Within r2SCAN, GaFeCrTi (space group F-43m, cubic) is found to have a magnetic moment per atom of 0.75 Bohr magnetons per atom.